Calculated properties

Calculations on perovskite-phase SrZrO$_{3}$ with Mg occupying 1 of the Zr sites and La occupying 2 of the Sr sites in 8 formula units (most favorable arrangement found, cell and ions relaxed, space group P1, referred to pseudo-cubic axes a ≤ b ≤ c) with DFT (LDA) (remark: not checked against measurements; includes local shifts around the defects) yield a mean Zr polar displacement along the a axis of 0.000 Å, a mean polar displacement Δ_Zr along b of 0.010 Å and an average polar displacement of Zr along c of 0.010 Å.